DFT results

Crystal; Case; Functional; Remark; Fermi level position above the In0.5Ga0.5As VBM where the stable charge state changes between +1 and 0 [eV]
In vacancy near where Al2O3 meets the cation-terminated (001) face of In0.5Ga0.5As; 3.3 Å into the In0.5Ga0.5As from interface 2, the lower cation-terminated (001) face of In0.5Ga0.5As against Al2O3, at a site bonded to 4 As; DFT (r2SCAN); "one site in one model; one charge is only metastable; the defect moves or rebonds away from this site; includes a wider rearrangement of the stack; the same calculation in HSE06 missed its lab check"; 0.23